[DFT (r2SCAN)] SrCoRuSi2 (strontium cobalt ruthenium silicide) (I-4m2): imaginary dielectric function ε2 (interband only) at 3 eV = 13, imaginary dielectric function ε2 (interband only) at 5 eV = 7.1
[DFT (r2SCAN)] HoGa intermetallic (Cmcm): imaginary dielectric function ε2 (interband only) at 3 eV = 9.9, imaginary dielectric function ε2 (interband only) at 5 eV = 11
[DFT (r2SCAN)] ScRuRhIn (Pmmm): imaginary dielectric function ε2 (interband only) at 0.5 eV = 42, imaginary dielectric function ε2 (interband only) at 0.75 eV = 26, imaginary dielectric function ε2 (interband only) at 1 eV = 17, imaginary dielectric function ε2 (interband only) at 1.25 eV = 16, imaginary dielectric function ε2 (interband only) at 1.5 eV = 15, imaginary dielectric function ε2 (interband only) at 2 eV = 19
[DFT (r2SCAN)] Zr6ZnTe2 (zirconium zinc telluride) (P-62m): imaginary dielectric function ε2 (interband only) at 3 eV = 15, imaginary dielectric function ε2 (interband only) at 5 eV = 8.5
[r2SCAN+rVV10] La3Sc2Se7 (C2/m): imaginary dielectric function ε2 (interband only) at 3 eV = 5.6, imaginary dielectric function ε2 (interband only) at 5 eV = 9.1
[DFT (r2SCAN)] Sr3Pd8Cu intermetallic (R3m): imaginary dielectric function ε2 (interband only) at 0.5 eV = 65, imaginary dielectric function ε2 (interband only) at 0.75 eV = 37, imaginary dielectric function ε2 (interband only) at 1 eV = 37, imaginary dielectric function ε2 (interband only) at 1.25 eV = 29, imaginary dielectric function ε2 (interband only) at 1.5 eV = 24, imaginary dielectric function ε2 (interband only) at 2 eV = 15
[DFT (r2SCAN)] Zr3Co2RhGa3 intermetallic (P-62m): imaginary dielectric function ε2 (interband only) at 3 eV = 20, imaginary dielectric function ε2 (interband only) at 5 eV = 11
[DFT (r2SCAN)] La2PdPt4Al3 (P-4m2): imaginary dielectric function ε2 (interband only) at 3 eV = 11, imaginary dielectric function ε2 (interband only) at 5 eV = 8.4